Computed values

CSi2O6 in C2 was studied in LAK, where its direction-averaged hole mass m_h (harmonic mean) equals 2.774 m₀. Within PBE+D3(BJ), In3GaS4 in P3m1 is found to have a direction-averaged hole mass m_h (harmonic mean) of 0.288 m₀. Cs2PtC2 in P-3m1 (+3% uniaxial strain along [0001]) was studied in DFT-PBEsol (remark: doubtful), where its direction-averaged hole mass m_h (harmonic mean) equals 0.459 m₀. Within vdW-DF-cx, Al3As2Sb in P3m1 is found to have a direction-averaged hole mass m_h (harmonic mean) of 0.278 m₀. Ba2LaTaO6 in R-3 was studied in DFT-PBE (remark: doubtful), where its direction-averaged hole mass m_h (harmonic mean) equals 2.566 m₀. Cu2InAlO4 in C2/m (+0.5% biaxial strain in the (010) plane) was studied in PBE+U+D3 (remark: doubtful), where its direction-averaged hole mass m_h (harmonic mean) equals 2.622 m₀. Within GLLB-SC, Sn3TiS4Se4 in P3m1 is found to have a direction-averaged hole mass m_h (harmonic mean) of 0.313 m₀. Within DFT-PBE, monoclinic HfO2 (-1% uniaxial strain along [010]) (remark: doubtful) is found to have a direction-averaged hole mass m_h (harmonic mean) of 2.397 m₀. Sc5BN6 in P3m1 was studied in rev-vdW-DF2 (remark: doubtful), where its direction-averaged hole mass m_h (harmonic mean) equals 2.984 m₀. SnGeSi2O8 in C2 was studied in r2SCAN+rVV10, where its direction-averaged hole mass m_h (harmonic mean) equals 2.965 m₀. In3GaSe3S in P3m1 was studied in DFT (LDA), where its direction-averaged hole mass m_h (harmonic mean) equals 0.140 m₀. ScInSiGeO7 in C2 (C2 order with 100% unlike pairs) was studied in DFT-r2SCAN (remark: doubtful), where its direction-averaged hole mass m_h (harmonic mean) equals 2.224 m₀. Within DFT-PBE, WMoSe2Te2 in P-6m2 is found to have a direction-averaged hole mass m_h (harmonic mean) of 0.585 m₀. Within PW91+U, pyrochlore Hg2Ta2O7 (remark: doubtful) is found to have a direction-averaged hole mass m_h (harmonic mean) of 1.073 m₀. Within mBJ, GaAl2AsSb2 in Imm2 is found to have a direction-averaged hole mass m_h (harmonic mean) of 0.206 m₀. In2GaAlO6 in Cm (-3.6% biaxial strain in the (100) plane, other dimensions held) was studied in DFT-PBEsol (remark: doubtful), where its direction-averaged hole mass m_h (harmonic mean) equals 1.590 m₀. LiTaO3 in C2/c (-1% biaxial strain in the (100) plane) was studied in DFT-PBE (remark: doubtful), where its direction-averaged hole mass m_h (harmonic mean) equals 1.944 m₀. Within r2SCAN+rVV10, Ge2SSe in Amm2 is found to have a direction-averaged hole mass m_h (harmonic mean) of 0.120 m₀. Within PBE+D3(BJ), Mo4S7Se in P3m1 (at 1 GPa) is found to have a direction-averaged hole mass m_h (harmonic mean) of 0.868 m₀. Mg6S5Se in P3m1 was studied in DFT (LDA), where its direction-averaged hole mass m_h (harmonic mean) equals 0.652 m₀. Within GLLB-SC, Cs2PtBr6 in Fm-3m (remark: doubtful) is found to have a direction-averaged hole mass m_h (harmonic mean) of 1.924 m₀. Within DFT-PBE, rhombohedral YOF in R-3m is found to have a direction-averaged hole mass m_h (harmonic mean) of 2.683 m₀. InAlO3 in R32 (+0.5% biaxial strain in the (0001) plane) was studied in DFT-r2SCAN (remark: doubtful), where its direction-averaged hole mass m_h (harmonic mean) equals 1.742 m₀. Within DFT-PBEsol, Hf3ZrO8 in I-42m (+1% uniaxial strain along [001]) (remark: doubtful) is found to have a direction-averaged hole mass m_h (harmonic mean) of 1.196 m₀. Within DFT-PBE, Sr3HfSn2O9 in P4/mmm is found to have a direction-averaged hole mass m_h (harmonic mean) of 1.670 m₀. Within revPBE+D3, Al3PAs2 in P3m1 is found to have a direction-averaged hole mass m_h (harmonic mean) of 0.278 m₀. HfGeSiO6 in P2 was studied in DFT (LDA) (remark: doubtful), where its direction-averaged hole mass m_h (harmonic mean) equals 2.598 m₀. Within DFT-PBEsol, Al5PAs3Sb in Cm is found to have a direction-averaged hole mass m_h (harmonic mean) of 0.349 m₀. SnZnSSe in P3m1 was studied in vdW-DF2, where its direction-averaged hole mass m_h (harmonic mean) equals 0.672 m₀. Within DFT-PBE, Ge6SiO8 in P63mc (remark: doubtful) is found to have a direction-averaged hole mass m_h (harmonic mean) of 3.931 m₀. Within mBJ, Pb2HfTiO6 in Fm-3m (+1.2% uniaxial strain along [110]) (remark: doubtful) is found to have a direction-averaged hole mass m_h (harmonic mean) of 0.555 m₀. SnSi3C4 in Amm2 (-0.8% uniaxial strain along [100]) was studied in DFT (LDA), where its direction-averaged hole mass m_h (harmonic mean) equals 0.467 m₀.